## amorphous InGaZnO4, O atom (bonded to 2 In and 1 Ga; 3.23 Å from the defect) at an O vacancy holding two H (charge 0; as two H on metals; the missing O was bonded to 2 In and 1 Zn; nearest metals In at 2.0 Å, In at 2.4 Å, Zn at 3.2 Å, Ga at 3.3 Å and Ga at 3.6 Å)
HSE06 on r2SCAN geometries results
remark: such values missed their lab check; a learned potential made the glass
electric quadrupole coupling constant C_Q of the O-17 nucleus: 3.52 MHz